| compound | case | method | remark | anisotropic component (A∥ − A_iso)/2 of the ⁹¹Zr hyperfine tensor [MHz] |
|---|---|---|---|---|
| m-zirconium oxide | substitutional nickel on the zirconium site, charge +1, spin 1/2, about C1 symmetry, nucleus: Zr with 7 O at 2.04 to 2.26 Å, 4.23 Å from the atom with the most spin | r²SCAN on HSE06 geometries | hardly checked against measurements for such a metal; a lower, rearranged state exists; the isotropic part lacks core polarization; in a test radical the isotropic part was over 25% off the all-electron value | -0.27 |